DFT results

r2SCAN+D3(BJ)-ATM+SOC gives Bi2SiO5 (space group Cmc21) (-3% uniaxial strain along [100], other dimensions held) an energy relative to the unstrained cell of 5.185 meV/atom and a uniaxial stress, positive in tension of -4.085 GPa.

AM05 gives Zr2N2Se (space group P63/mmc, #194) (-1% (0001) biaxial strain) an energy relative to the unstrained cell of 3.326 meV/atom and a mean in-plane stress, positive in tension of -3.478 GPa.

SOGGA predicts that KRbIn2As2O (space group Cm) (+2.25% shear strain between [010] and [100]) has an energy relative to the unstrained cell of 0.797 meV/atom and a shear stress of 0.436 GPa.

DFT-PBEsol predicts that La2GeMoO8 (space group I-4, #82) (+2.4% (001) biaxial strain) has an energy relative to the unstrained cell of 10.45 meV/atom and a mean in-plane stress, positive in tension of 5.060 GPa.

DFT-r2SCAN predicts that ordered Cd0.8Hg0.2S0.8Te0.2 (space group Imm2, #44) (+1% (001) biaxial strain) has an energy relative to the unstrained cell of 0.721 meV/atom and a mean in-plane stress, positive in tension of 0.418 GPa.

WC predicts that BaS2 (space group Immm) (+2.4% biaxial strain in the (010) plane) has an energy relative to the unstrained cell of 8.179 meV/atom and a mean in-plane stress, positive in tension of 1.772 GPa.

PET-OMat-S+D3(BJ) (machine-learned potential) predicts that β-BeO (+2.4% (001) biaxial strain) has an energy relative to the unstrained cell of 11.02 meV/atom and a mean in-plane stress, positive in tension of 10.26 GPa.

r2SCAN+rVV10 predicts that h-BN (space group P63/mmc) (+4.5% shear strain between [1-100] and [0001]) has an energy relative to the unstrained cell of 0.333 meV/atom and a shear stress of 0.271 GPa.

BEEF-vdW gives ordered Ba0.5Sr0.5O2 (space group Cmmm, #65) (under biaxial strain of +1% in the (100) plane, other dimensions fixed) an energy relative to the unstrained cell of 1.032 meV/atom and a mean in-plane stress, positive in tension of 1.357 GPa.

DFT-PBEsol gives Mg3ZnO4 (space group Pm-3m) (-1.5% uniaxial strain along [111]) an energy relative to the unstrained cell of 2.238 meV/atom and a uniaxial stress, positive in tension of -4.548 GPa.

DFT-HSE06 predicts that YAl2 (space group P6/mmm, #191) (-2% (0001) biaxial strain) (remark: doubtful) has an energy relative to the unstrained cell of 10.58 meV/atom.

DFT-r2SCAN gives ordered Mg0.75Cd0.25O (space group Pmmm, #47) (under uniaxial strain of -0.75% in the [100] direction) an energy relative to the unstrained cell of 0.486 meV/atom and a uniaxial stress, positive in tension of -2.007 GPa.